Relaxed structures from a DFT study of the aqueous cleavage of the Si-O bond of Si(OH)2F-OSi(OH)3 (a cluster model of SiO2) by H3PO4 with H3O⁺; 3 further explicit waters, its parts already together

They can include metastable forms and fragments. Learned potentials proposed many of the starting structures.

An intermediate (1 F, 17 H, 14 O, 1 P and 2 Si atoms, charge +1, singlet), relaxed in B3LYP-D4 in a continuum of water:
35
pbc="F F F"
O -1.159 -2.747 -1.748
Si -0.524 -2.442 -0.265
O -1.749 -1.826 0.64
O -0.025 -3.784 0.516
O 0.69 -1.432 -0.549
Si 1.606 -0.098 -0.271
O 1.141 1.331 -1.064
O 2.824 -0.136 0.869
F 2.687 -0.471 -1.521
O 0.329 2.904 0.907
P -0.009 1.652 1.797
O 0.615 1.844 3.188
O -1.532 1.609 2.076
O 0.466 0.403 1.077
O -1.462 -0.67 -3.526
O -1.376 1.307 -1.972
O 2.997 1.105 3.265
O -2.816 0.595 0.075
H -1.871 -3.4 -1.834
H -1.619 -1.74 1.598
H 0.799 -4.217 0.247
H 1.673 1.545 -1.848
H 3.69 -0.378 0.506
H 0.673 2.618 0.017
H 1.641 1.587 3.266
H -2.111 1.278 1.307
H -1.4 0.498 -2.641
H -1.326 -1.468 -2.959
H -0.731 -0.672 -4.164
H -0.439 1.366 -1.622
H -1.975 1.064 -1.189
H 3.036 0.635 2.391
H 3.627 1.841 3.198
H -2.587 -0.358 0.221
H -3.782 0.657 0.01
